Crystal & Case & Theory & Remark & Stored energy of the relaxed damage [eV] \\
\hline
Sb$_2$Te$_3$ (antimony tritelluride) & Te PKA, tetradymite, 6 × Sb coordination, 140-atom box at 0 K, r2SCAN+rVV10 equilibrium lattice, recoil about 3° off [10$\bar{1}$0] and 36° off a bond, impact parameter 1.9 Å to the Sb atom 2.6 Å downstream, one 10.9 eV trajectory & RPBE on r²SCAN geometries & not checked against measurements & 1.14 \\